Calculations on [TeF5(OH)]²⁻ in aqueous solution (distorted octahedral singlet complex) with B3LYP-D4/C-PCM with no outer waters yield a smallest bond length between Te and F of 2.021 Å, a largest tellurium–fluorine bond distance of 2.339 Å and a bond length R(Te–OH) of 2.019 Å.